Calculated properties

* GeSi2 [P-3m1], +0.5% biaxial strain in the (0001) plane: HSE06 calculated minimum direct energy gap 1.813 eV
* Sc2InGa3N6 [Pm, monoclinic]: SOGGA formation enthalpy -0.7 eV per atom
* Mg3Hf2TiIr3Al3 [Imm2], +1.5% biaxial strain in the (001) plane, other dimensions held: PBEsol lowest zone-center optical phonon frequency (negative if imaginary) 75.20 cm^-1
* Sc6Al2CN [Fm-3m, cubic]: PET-OMAD-S (machine-learned potential) bulk modulus K 102 GPa